Calculated properties

According to HSE06, Rh2CaO4 in Pnma has a calculated band gap of 2.78 eV. According to r2SCANh, PbSi26C27 in F-43m has a calculated band gap of 2.22 eV. According to HSE06, La2O6S in C2/c has a calculated band gap of 6.78 eV. In experiments on it, the band gap is 5.3 eV (monoclinic). According to HSE06, Zn2CdS3 in Cmc2_1 has a calculated band gap of 2.91 eV.